When WHfS2Te2 in P-6m2 (-3% biaxial strain in the (0001) plane, other dimensions held) is calculated with rev-vdW-DF2, the density of states within about 0.2 eV of the Fermi energy is 0.553 states/eV per atom, the E$_{strained}$ − E$_{unstrained}$ is 26.44 meV atom⁻¹ and the avg. in-plane stress (+ = tension) is -5.856 GPa.